Calculations on AuAlS2 [Cmme] with r2SCAN+rVV10 shifted to the HSE06 gap yield a real part of the refractive index for E ∥ a at 589 nm of 2.47, an index of refraction for b-polarized light (589 nm) of 2.79 and a n (E ∥ c, λ = 589 nm) of 2.30. Calculations on tetragonal GaInHgSe₄ [#82] with r2SCAN+rVV10 shifted to the HSE06 gap yield a real part of the refractive index at 589 nm with the electric field perpendicular to c of 3.12 and a n (E ∥ c, λ = 589 nm) of 3.05. Calculations on Fr2CoO3 [Cmcm] with r2SCAN+U shifted to the HSE06 gap yield a real part of the refractive index for E ∥ a at 589 nm of 2.09, an index of refraction for b-polarized light (589 nm) of 2.05 and a n (E ∥ c, λ = 589 nm) of 2.06. Calculations on MgAs4 [P21/c] with r2SCAN shifted to the HSE06 gap yield an index of refraction for b-polarized light (589 nm) of 3.77, a refractive index (589 nm, 32° from c) of 3.71 and a n(589 nm) at 23° from the a axis of 4.23. With r2SCAN+rVV10 shifted to the HSE06 gap, we obtain for trigonal Sr₃TeS₂ [#164] a real part of the refractive index at 589 nm with the electric field perpendicular to c of 2.32 and a n (E ∥ c, λ = 589 nm) of 2.31. Calculations on triclinic (C₁₂H₁₄N₂)Br₂ [#2] with r2SCAN+rVV10 shifted to the HSE06 gap yield a n(589 nm) at 55° from the a axis of 1.65, a n (λ = 589 nm, E at 33° to b) of 1.93 and a refractive index (589 nm, 31° from c) of 1.95. With r2SCAN+rVV10 shifted to the HSE06 gap, we obtain for monoclinic Pb₂Cs₂TeSe₂ [#12] a refractive index (589 nm, 11° from c) of 3.02, an index of refraction for b-polarized light (589 nm) of 3.39 and a n(589 nm) at 18° from the a axis of 4.74. With r2SCAN+U+rVV10 shifted to the HSE06 gap, we obtain for monoclinic VN₂F₄ [#10] a refractive index (589 nm, 24° from c) of 1.43, an index of refraction for b-polarized light (589 nm) of 1.50 and a n(589 nm) at 31° from the a axis of 1.73. With r2SCAN shifted to the HSE06 gap, we obtain for hexagonal La₄BaSi₃O₁₃ [#173] a real part of the refractive index at 589 nm with the electric field perpendicular to c of 1.85 and a n (E ∥ c, λ = 589 nm) of 1.83. With r2SCAN+U shifted to the HSE06 gap, we obtain for monoclinic V₂CaO₄ [#11] an index of refraction for b-polarized light (589 nm) of 2.00, a refractive index (589 nm, 36° from c) of 2.13 and a n(589 nm) at 37° from the a axis of 2.45. Calculations on orthorhombic BiVO₄ (bismuth vanadate) [#63] with r2SCAN shifted to the HSE06 gap + spin-orbit coupling yield a real part of the refractive index for E ∥ a at 589 nm of 2.30, an index of refraction for b-polarized light (589 nm) of 2.29 and a n (E ∥ c, λ = 589 nm) of 2.39. As measured, BiVO4 (phase not stated) has a refractive index of 2.45 (single crystal, at 670 nm, mean refractive index) and a refractive index of 2.45 (at 670 nm, mean index). With r2SCAN+rVV10 shifted to the HSE06 gap, we obtain for orthorhombic SnCs₂Sb₂ [#72] a real part of the refractive index for E ∥ a at 589 nm of 2.80, an index of refraction for b-polarized light (589 nm) of 2.93 and a n (E ∥ c, λ = 589 nm) of 3.35.